Calculated properties

| Crystal | Space group | Case | Functional | Remark | Result |
|---|---|---|---|---|---|
| clean Mo(110) surface | - | band of the scissor of CH2 bonded to C and S (one mode per cell) at the reacting site after the step EtSH → SEt* + H* (EtSH dissociates at a bond to H), computational cell 1.1 nm² in area | r2SCAN+rVV10 | such values missed their lab check in r2SCAN+rVV10; the product may have lower forms | vibrational frequency in the harmonic approximation 1445 1/cm |
| CCHC/HfSi(210) adsorption system (Si-terminated surface, crystal axes chosen so that b < c < a) | - | - | rev-vdW-DF2 | this method missed its lab check | formation energy relative to CH4(g) and H2(g) 4.08 eV |
| free-standing ZrO2 slab (parent phase: monoclinic P21/c, orientation: (011), cation layers: 12) | - | clean surface | r2SCAN+rVV10 | not checked against measurements; the k-mesh can miss a band edge | electron affinity (EA) based on the bulk conduction band edge, averaged over the top and bottom surfaces 2.13 eV |
| β-Si3N4 | - | aluminum interstitial defect, defect charge of +3 | DFT (r2SCAN) | - | smallest eigenvalue of the on-site force-constant matrix of Al 5.0 eV/Å²; intermediate principal value of the onsite force-constant tensor Φii of the aluminum atom 6.8 eV/Å²; largest eigenvalue of the on-site force-constant matrix of Al 6.8 eV/Å² |
| the reaction NH2NH* → NH2N* + H* on Rh(111) | - | - | optB88-vdW//rev-vdW-DF2 | the same calculation in rev-vdW-DF2 missed its lab check | ETS − EIS, with the adsorbed reactant as initial state 1.28 eV |
| gas-phase dissociative electron attachment e⁻ + GaMe2(NEtMe) → GaMe2 + NEtMe⁻ | - | - | ωB97M-V//ωB97X-D3(BJ) | not checked against measurements | 0 K thermochemical threshold energy 2.80 eV |
| dissociative electron attachment to gas-phase SiO producing Si⁻ and O | - | - | CCSD(T)//ωB97X-D3(BJ) | not checked against measurements | 0 K thermochemical threshold energy 6.72 eV |
| amorphous InGaZnO4 | - | O atom (bonded to 1 In, 2 Ga and 1 Zn at 1.92 to 2.08 Å), defect-free, melt-quenched sample 6 | r2SCAN with semicore states | such values missed their lab check; a learned potential made the glass | ¹⁷O C_Q 1.11 MHz |
| P-4m2 phase of Si3Ge with boron substituted for 6.25% of its germanium atoms (7.5×10²⁰ dopants per cm³) | - | ordered alloy, periodic dopants in charge state q = 0, undoped lattice parameters from r2SCAN, w/o SOC | LAK on r2SCAN geometries | not checked against measurements | valence band maximum minus Fermi energy for the pristine crystal with an equal number of holes in the rigid-band picture 0.279 eV; DOS at the Fermi level in the rigid-band approximation (undoped host, same hole density) 4.5e+21 per eV per cm³ |
| fluorinated rutile SnO2(110) (4.7 terminal F/nm², 4.7 bridging F/nm²) after replacement of 1.6 O/nm² with 2 F each | - | periodic surface cell, 1.29 nm² in area | r2SCAN+rVV10 | a rebuilt layer, which a real surface needn't reach; sensitive to the slab's thickness | ΔV_vac relative to the unmodified surface, referenced to the bulk-like potential in the slab interior -0.40 eV |
| O vacancy near the amorphous SiO2/amorphous InGaZnO4 interface (model 2) | - | 0.5 Å into the amorphous InGaZnO4 from interface 2, total charge 0, reaction: among the atoms of the O vacancy + H2, a step that breaks In-Si, Zn-O and H-H and forms In-O, In-O, In-O, In-H, Zn-O, Zn-O and Si-H | RPBE | one path at one site in one model; a more direct path may be much lower; not checked against measurements | forward barrier height 1.29 eV; reverse reaction barrier 2.18 eV |
| a-In–Ga–Zn–O with cation ratio In:Ga:Zn = 3:1:2 | - | Zn atom (bonded to 4 O; 3.95 Å from the defect) at an O vacancy holding one H (charge +1; as H on metal; the missing O was bonded to 1 In, 1 Ga and 2 Zn; nearest metals Zn at 2.0 Å, Zn at 2.0 Å, In at 2.5 Å, Ga at 2.9 Å and Ga at 3.2 Å) | LAK on r2SCAN geometries | such values missed their lab check; a learned potential made the glass | C_Q (e²qQ/h) of ⁶⁷Zn 27.6 MHz |
| zinc-blende BP | F-43m | silicon-on-phosphorus substitution, q = -1, defect density 1×10²⁰ cm⁻³, without phonon-carrier scattering | PBEsol (partly with r2SCAN force constants) + T-matrix and Boltzmann transport | the same calculation in r2SCAN missed its lab check on dopants that give free carriers; the change in the bonds probably reaches beyond the atoms calculated | decrease in the lattice contribution to the thermal conductivity at 300 K 7.6 %; Δ(1/κ) at 300 K 0.17 m K/kW |
| adsorbed layer of N atoms on Ru(10-15) | - | slab area 1.35 × 10⁻¹⁴ cm² per cell | rev-vdW-DF2 | - | ΔEf per adsorbate at 0.7 nm^-2 vs. N2(g), mean -1.15 eV; ΔEf per adsorbate at 3.0 nm^-2 vs. N2(g), mean -0.97 eV; ΔEf per adsorbate at 5.9 nm^-2 vs. N2(g), mean -0.81 eV; ΔEf per adsorbate at 8.9 nm^-2 vs. N2(g), mean -0.55 eV; ΔEf per adsorbate at 11.8 nm^-2 vs. N2(g), mean -0.31 eV |
| Cu2O | Pn-3m | Na on Cu's site next to interstitial H, charge 0, C1 but nearly Cs symmetry, local vibrational mode: the 2nd highest of 3 | PBEsol at r2SCAN's lattice | - | vibrational frequency in the harmonic approximation 757 1/cm |
| activated complex for oxygen diffusion into the (111) face of NiSi terminated by nickel and silicon | - | axes b < a < c, 1.3 O atoms/nm², between its most stable site up to 2.15 Å deep and that 2.15 to 4.3 Å deep | rev-vdW-DF2 | rough, as the saddle is mainly a motion of other atoms; the saddle leads to a state with a displaced host atom | frozen-host vibration frequency of the oxygen atom for the softer of its two modes transverse to the path 393 1/cm; frozen-host vibration frequency of the oxygen atom for the harder of its two modes transverse to the path 480 1/cm |
| free-standing α-Al2O3(10-10) thin film (corundum, R-3c, 12 cation layers) | - | hkl in the 4.8 × 4.8 × 13.0 Å cell setting, NH-for-O substitution at 3 per 62 Å² on each face | PBEsol on r2SCAN+rVV10 geometries | not checked against measurements | specific surface energy (mean of both faces, relative to the crystal and free NH3 and H2O at 0 K) 2.7 J/m²; energy relative to the bulk α (corundum, R-3c) phase and free NH3 and H2O at 0 K 426.9 meV per cation; energy per O-to-NH exchange on the clean film by reaction with NH3 and loss of H2O (products minus reactants) 0.475 eV |
| appearance of S⁺ from gaseous ZrS2 under electron impact (co-products: ZrS + 2 e⁻) | - | - | ωB97M-V//ωB97X-D3(BJ) | not checked against measurements; a ground state's spin is unsure; spin-contaminated | 0 K thermochemical threshold energy 15.40 eV |
| Y,Gd-codoped polar orthorhombic (Pca2_1) Hf0.5Zr0.5O2 with Y on 6.25% and Gd on 6.25% of the cation sites and compensating vacancies on 3.12% of the O sites | - | fully relaxed, one Hf14Zr14Y2Gd2O62 special quasirandom structure (SQS), single-domain, x_1 along the long axis and x_3 along P, with P referenced to fluorite | DFT (LDA) | not checked against measurements | elastic modulus C11 349 GPa; elastic modulus C22 388 GPa; elastic modulus C33 390 GPa; elastic modulus C23 141 GPa; elastic modulus C13 132 GPa; elastic modulus C12 160 GPa |
| AuTe2I | Pmma | crystal structure from r²SCAN, cell edges b, c, a in order of increasing length | DFT-PBEsol | without dispersion, so weakly bound layers or chains may lie too far apart; its Fermi surface is small, so slight doping could change this greatly | ballistic conductance per unit area across the (111) plane 0.0519 ×10¹⁵ S/m² |
| gas-phase abstraction Ir(MeCp)(cod) + CH3 → Ir(cyclo[C(CH2)CHCHCHCH])(cod) + CH4 | - | cod: 1,5-cyclooctadiene | r2SCAN-D4//ωB97X-D3(BJ) | the same calculation in ωB97M-V missed its lab check on transition metals' reaction enthalpies | ΔHr(T = 298 K) -60.8 kJ/mol |
| TiSi2 | Fddd | aluminum diffusion by exchange with a vacancy, substitutional on the Si site, paired with a Si vacancy, a < b < c setting, chemical potentials limited by the elemental phases or spontaneous vacancy formation, competing compounds neglected | RPBE on r2SCAN geometries | the same calculation in r2SCAN missed its lab check; diffusion in real samples may be far faster | Ea for diffusion, equilibrium cv, Ti-rich 2.22 eV; Ea for diffusion, equilibrium cv, Si-rich 2.99 eV |
| reaction of adsorbed IrCl3 with adsorbed BH2 to form adsorbed IrCl2 and BH2Cl on Ir(111) | - | - | r2SCAN+rVV10//rev-vdW-DF2 | this method puts whole depositions too far uphill; a bond is so stretched that an adsorbate may be little more than its pieces | ΔEr (each adsorbed species calculated separately) 0.04 eV |
| P42/nmc ZrO2 with 6.25 cation% Ge layered plane by plane into adjacent cation planes normal to the polar phase's b-axis | - | no applied stress or strain, modeled with a Zr30Ge2O64 cell | r2SCAN+rVV10 | - | average transverse effective charge Z*T of Ge 3.79 e; average transverse effective charge Z*T of Zr 5.44 e; average transverse effective charge Z*T of O -2.67 e |
| monoclinic HfO2 | P21/c | tin-on-hafnium substitution adjacent to an oxygen vacancy defect, 3-fold Hf-coordinated O site, mean distance 2.08 Å, total magnetic moment 0 μB for q = +2 and 1 μB for q = +1, metastable configuration for q = +1 | DD-r2SCAN | one charge is never the lowest (negative U); from an extrapolated curve; such barriers missed their lab check, and real ones can be far lower | classical thermal barrier for electron capture from the 1D configuration-coordinate model, starting charge state +2 0.45 eV |
| otherwise H-covered GaN(0001), strained by −3.0% in its plane | - | reaction NH2* + H* → NH3(g) (recombinative desorption) at two neighbouring top atoms (Ga-NH2 and Ga-H), H on three top atoms in four, 0.99 nm² cell | transition-state theory on RPBE//r2SCAN+rVV10 | r2SCAN+rVV10 missed its lab check on barriers; the products lie above the transition state; the surface rearranged as it relaxed | log k (base 10, s⁻¹), 700 °C 6.2; log k (base 10, s⁻¹), 900 °C 7.5; log k (base 10, s⁻¹), 1100 °C 8.5 |
| amorphous Si2N2O with 1.7 NH2, 3.4 OH and 3.4 NH per nm² | - | etch step (*NH)(*O)SiF2 + H2O(g) → (*NH)SiF2(OH) + *OH (H2O breaking the Si-O back bond; once the site has reacted with 1 HF), at the Si that starts bonded to F at 1.58, F at 1.60, O at 1.62 and N at 1.68 Å, whose 1.62 Å bond breaks, 1.18 nm² cell | HSE06-D3(BJ)//r2SCAN+rVV10 | r2SCAN+rVV10 missed its lab check on barriers; a higher saddle may lie on the way; its edge-sharing tetrahedra may be unusually reactive; one patch of a glass that a learned potential made; one site of one small amorphous model; the surface is metastable, as it has a lower form | energy barrier from the adsorbed reactants to the transition state 1.70 eV; ΔETS vs. isolated reactants 1.22 eV; reverse barrier height 1.06 eV |
| one Sn atom on free-standing graphene with a trivacancy | - | where it lands | r2SCAN+rVV10 | - | QB(Sn) 1.03 e; μ_Sn (Hirshfeld) 0.00 Bohr magnetons; total magnetic moment 0 Bohr magnetons; shortest Sn–C interatomic distance 2.12 Å |
| gaseous Hf2(C6H18N4Si)2(NMe2)4 in the saturated vapor over solid Hf2(C6H18N4Si)2(NMe2)4 (C6H18N4Si has SMILES CN(C)[Si]([N-2])(N(C)C)N(C)C) | - | molecular crystal, space group P21/c, 2 formula units per primitive cell | r2SCAN+rVV10//rev-vdW-DF2 | the same calculation in rev-vdW-DF2 missed its lab check on differences between like compounds; melting and decomposition are ignored | mol. frac. at temp. where VP is 1 Torr 1 |
| the aqueous equilibrium NH4⁺ ⇌ NH3 + H⁺ | - | - | ωB97M-V/SMD//B3LYP-D4 with no outer waters and a literature proton hydration energy | this method missed its lab check; the method's mean absolute error on like measurements is 3.0 log units | acidity constant pK_a at 25 °C 5.9; ΔG° of reaction at 25 °C 33.6 kJ/mol |
| V | Im-3m | oxygen interstitial defect, O2 partial pressure of 1 bar, provided no compound precipitates | DFT (r2SCAN) | this method missed its lab check on heats of solution; run without spin, though r2SCAN would give the crystal moments; beyond the dilute limit, so only a formal value | log10 of the oxygen solubility (atoms per host atom) at 100 °C 60.1; log10 of the oxygen solubility (atoms per host atom) at 400 °C 31.4; log10 of the oxygen solubility (atoms per host atom) at 800 °C 18.1 |
| AlN | - | carbon-on-nitrogen substitution, charge +1, spin 1, about C1 symmetry, nucleus: Al with 3 N at 1.86 to 1.89 Å and 1 C at 1.97 Å, 1.97 Å from the atom with the most spin | r2SCAN on HSE06 geometries | the sign means little, as η is near 1 | aluminum-27 nuclear quadrupole coupling eQV_zz/h -2.85 MHz |